Computed values

compound & space group & system & functional & remark & result \\
\hline
face-centered cubic platinum & - & ($\mathrm{V_{Pt}}$–$\mathrm{Zn_{Pt}}$) defect complex, in the lowest form on its migration path & GGA-PBEsol & a rival form or path lies close; this method missed its lab check & lowest principal value of the elastic dipole (positive if it expands the crystal) -15.5 eV; middle principal value of the elastic dipole (positive if it expands the crystal) -15.3 eV; highest principal value of the elastic dipole (positive if it expands the crystal) -15.3 eV \\
ZB indium monophosphide & - & ($\mathrm{H_{i}}$–$\mathrm{Se_{P}}$) defect complex, in its lowest form at each charge & HSE06 hybrid DFT & the pair may not be bound & lowest principal value of the elastic dipole (positive if it expands the crystal) (charge +2, Fermi level at the valence band top) 9.0 eV; middle principal value of the elastic dipole (positive if it expands the crystal) (charge +2, Fermi level at the valence band top) 9.8 eV; highest principal value of the elastic dipole (positive if it expands the crystal) (charge +2, Fermi level at the valence band top) 12.4 eV \\
ordered Hf$_{0.5}$Zr$_{0.5}$O$_2$ & Pc & ($\mathrm{Y_{Hf}}$–$\mathrm{Ta_{Hf}}$) defect complex, an ordered alloy, in its lowest form at each charge & HSE06 hybrid DFT & not checked against measurements & lowest principal value of the elastic dipole (positive if it expands the crystal) (charge 0) 1.9 eV; middle principal value of the elastic dipole (positive if it expands the crystal) (charge 0) 4.9 eV; highest principal value of the elastic dipole (positive if it expands the crystal) (charge 0) 6.9 eV \\
zinc-blende GaAs & F-43m & Te on As's site next to a vacancy of Ga, in its lowest form at each charge & r2SCAN meta-GGA & - & lowest principal value of the elastic dipole (positive if it expands the crystal) (charge -1, Fermi level at the valence band top) -5.6 eV; middle principal value of the elastic dipole (positive if it expands the crystal) (charge -1, Fermi level at the valence band top) -0.7 eV; highest principal value of the elastic dipole (positive if it expands the crystal) (charge -1, Fermi level at the valence band top) 0.3 eV \\